Calculated properties

| Compound | Functional | Remark | Result |
|---|---|---|---|
| crystalline Ta3HfN4 on amorphous ZrO2 with 2 O/nm² between them | DFT (r2SCAN) | a learned potential made the glass | work function of the parted electrode 5.757 eV; unrelaxed work of separation 2.533 J/m² |
| a-Al2O3 covered by crystalline TaTiN2, interfacial oxygen 4.5 nm⁻² | DFT (r2SCAN) | a learned potential made the glass | work function of the parted electrode 5.983 eV |
| a-ZrO2 covered by PbTi | DFT (r2SCAN) | a learned potential made the glass | work function of the parted electrode 3.667 eV; unrelaxed work of separation 1.378 J/m² |
| a-Al2O3 covered by Sc3Mo | DFT (r2SCAN) | a learned potential made the glass | work function of the parted electrode 3.019 eV; unrelaxed work of separation 4.180 J/m² |
| largely disordered Zr3Lu on amorphous ZrO2 with 7 O/nm² between them | DFT (r2SCAN) | a learned potential made the glass | work function of the parted electrode 3.351 eV |
| largely disordered BaIr on amorphous Al2O3 with 2 O/nm² between them | DFT (r2SCAN) | a learned potential made the glass | work function of the parted electrode 2.664 eV; unrelaxed work of separation 2.865 J/m² |
| crystalline IrNi on amorphous HfSiO4 | DFT (r2SCAN) | a learned potential made the glass | work function of the parted electrode 5.325 eV; unrelaxed work of separation 1.001 J/m² |
| a-Al2O3 covered by largely disordered Tl3Zr | DFT (r2SCAN) | a learned potential made the glass | work function of the parted electrode 3.598 eV; unrelaxed work of separation 1.448 J/m² |
| a-HfSiO4 covered by crystalline NbRu, interfacial oxygen 2 nm⁻² | DFT (r2SCAN) | a learned potential made the glass | work function of the parted electrode 4.493 eV; unrelaxed work of separation 2.291 J/m² |
| a-ZrO2 covered by FeSi3 | DFT (r2SCAN) | a learned potential made the glass | work function of the parted electrode 4.756 eV; unrelaxed work of separation 1.486 J/m² |
| a-Al2O3 covered by Sn3Tl | DFT (r2SCAN) | a learned potential made the glass | work function of the parted electrode 3.883 eV; unrelaxed work of separation 0.463 J/m² |
| a-Al2O3 covered by Ba3Cu | DFT (r2SCAN) | a learned potential made the glass | work function of the parted electrode 2.306 eV |